RhCl(PF3)2* → RhCl(PF3)* + PF3* on C2H5-precovered Rh(111) (5.1 C2H5/nm²), 1.57 nm² of surface per periodic cell / RPBE//rev-vdW-DF2 / transition-state energy relative to the gas-phase reactant 1.43 eV / difference in gas-referenced transition-state energy between the covered and clean surfaces (covered − clean) 2.83 eV
elementary step HCOOH* → HCOO* + H* on EtCp-covered Ru(0001) (1.3 EtCp nm⁻²), periodic surface cell of 1.59 square nanometres / r2SCAN+rVV10//rev-vdW-DF2 (remark: the same calculation in rev-vdW-DF2 missed its lab check on clean surfaces' barriers; any barrier to entering the layer is left out) / transition-state energy relative to the gas-phase reactant -0.78 eV
surface reaction MoO$_2$Cl$_2$_ads → MoOCl$_2$_ads + O_ads on Mo(321) with 10.8 × 10¹⁴ cm⁻² of preadsorbed O, periodic surface cell of 1.11 square nanometres / r2SCAN+rVV10//rev-vdW-DF2 (remark: the same calculation in rev-vdW-DF2 missed its lab check on clean surfaces' barriers; the barrier may be far too high, as the path may not begin at the reactant's lowest pose; the saddle has no imaginary mode on a rigid slab; the layer rearranges into a higher form than its reference, and a lower one may exist; an earlier saddle may be higher) / transition-state energy relative to the gas-phase reactant -2.28 eV / difference in gas-referenced transition-state energy between the covered and clean surfaces (covered − clean) 4.29 eV
the reaction Ir(acac)3* → Ir(acac)2* + acac* on Ir(111) precovered with 3.7 NH per nm², 1.61 nm² cell, acac: acetylacetonate / RPBE//rev-vdW-DF2 (remark: the search may have missed a lower arrangement of the layer) / transition-state energy relative to the gas-phase reactant 4.62 eV